Simulation summary

Compound, Case, Theory, Remark, Result
reaction Ru(acac)3* → Ru(CH3C(O)CHC(CH2)O)(acac)2* + H* on Ru(0001) precovered with 1.3 acac per nm², "1.59 nm² cell, acac: acetylacetonate", RPBE//rev-vdW-DF2, "the reactant is unbound in this method, so this means little", energy barrier for the surface reaction from the adsorbed initial state 0.11 eV
reaction Ti(N(CH3)2)3(Cp)* → Ti(N(CH3)2)2(Cp)* + N(CH3)2* on Si-terminated C54-TiSi2(111), -, optB88-vdW//rev-vdW-DF2, the same calculation in rev-vdW-DF2 missed its lab check, energy barrier for the surface reaction from the adsorbed initial state 0.76 eV; transition-state energy referenced to the vapor-phase reactant -0.62 eV